- gas-phase ion-pair formation e⁻ + ZnEt2(PMe3) → ZnEt(PMe3)⁺ + C2H5⁻ + e⁻: B2GP-PLYP-D3(BJ)//ωB97X-D3(BJ) (remark: not checked against measurements) reaction threshold energy from thermochemistry at 0 K 7.47 eV
- gas-phase dissociation SnHEt3 → SnEt3 + H: r2SCAN-D4//ωB97X-D3(BJ) (remark: not checked against measurements) BDE at 0 K 3.07 eV
- hydroxylated MgO(111), with 13.1 bridging OH per nm², band of the antisymmetric Mo-O stretch of O bonded to Mo (one mode per cell) at the reacting site after the step O-H* + MoO2Cl2 → O-MoO2Cl* + HCl, 0.9 nm² cell: r2SCAN+rVV10 (remark: the product may have lower forms) d_avg of the bonds involved in the stretching mode 1.703 angstrom, Cartesian spring constant between the bonded atoms along the internuclear axis 44.8 eV/Å²
- clean Ru(0001), reaction [C2H3O2]* + MoO2Cl2 → Cl* + [C2H3O2]MoO2Cl* at a full inhibitor layer of acetic acid (bound by AcOH → C2H3O2* + ½ H2; 7.6 per nm²), surface cell area 1.57 nm²: rev-vdW-DF2//r2SCAN+rVV10 (remark: not checked against measurements) reaction energy from the separated reactants to the adsorbed products 0.52 eV
- GaS(1L)/Ga2S3(1L) stack (polar Ga2S3, α-In2Se3 prototype), 1×1-on-1×1 interface, polar layer strained to the common lattice, its dipole oriented away from the GaS adjoining its hexacoordinate side: optB86b-vdW (remark: not checked against measurements) valence band offset (VBO) of GaS measured upward from the polar layer's valence band edge 0.550 eV, GaS VB edge position relative to E_vac below the polar layer -4.917 eV
- layered hexagonal phase of Al0.67Sc0.33N with a lutetium cation fraction of 8.33%, constrained to stay flat, σ = 0, single SQS configuration, Al28Sc16Lu4N48: r2SCAN+rVV10 effective number of nearest neighbors of Al 4.5, average length of bonds to Al 1.984 angstrom, effective number of nearest neighbors of Sc 4.8, average length of bonds to Sc 2.120 angstrom, effective number of nearest neighbors of Lu 4.9, average length of bonds to Lu 2.185 angstrom
- interstitial hydrogen close to the interface between Al2O3 and GaN(0001), 5.1 Å into the amorphous Al2O3 from interface 1, the Ga face, (0001), of GaN against Al2O3, bonded to 1 O at charge +1, bonded to 1 Al at charge -1, Fermi level at the VBM of GaN, against H2 molecules: HSE06 hybrid DFT (remark: one site in one model; includes a wider rearrangement of the stack; not checked against measurements) ΔHf (q = +1) -2.78 eV
- B substitution for Si at the (131) TB of C54 TiSi2, in place of one silicon atom 2.2 Å off the boundary plane, one impurity atom per 0.73 nm², indexed with a < b < c: r2SCAN meta-GGA (remark: not checked against measurements) ΔE_seg from a substitutional site in bulk TiSi2 (negative = attractive) -1.08 eV
- gas-phase dissociation AlH(NMe2) → AlH + NMe2: r2SCAN-D4//ωB97X-D3(BJ) (remark: not checked against measurements) BDE at 0 K 2.62 eV
- gas-phase reaction CH2CHCHCHCCH → CH2CCHCHCCH + H: a collision-limit estimate on ωB97M-V//PBE0-D3(BJ) with Lindemann falloff (remark: not checked against measurements) upper bound on the rate constant as log10(k/s⁻¹), 300 °C, 100 Pa N2 -18.8
- InGaZnO4 quenched into the amorphous state at 270 K ps⁻¹, O atom (bonded to 3 Ga and 1 Zn; 3.04 Å from the defect) at an O vacancy holding one H (charge -1; as H on metal; the missing O was bonded to 1 In and 3 Zn; nearest metals In at 1.6 Å, In at 1.8 Å, Zn at 2.0 Å, Zn at 3.6 Å and In at 3.9 Å): HSE06 on r2SCAN geometries (remark: such values missed their lab check; a learned potential made the glass; metals trap two of the electrons, and in HSE06 such forms are almost never as stable as charge +1; includes a lasting rearrangement of the glass) C_Q (e²qQ/h) of ¹⁷O -3.48 MHz
- yttrium-doped wurtzite AlN (8.33% of cation sites), (0001) film, -3% biaxial strain, one Al44Y4N48 SQS, single-domain: DFT-LDA (remark: not checked against measurements) elastic constant C11 386 GPa, elastic constant C12 178 GPa, elastic constant C13 132 GPa, elastic constant C33 390 GPa, elastic constant C44 85 GPa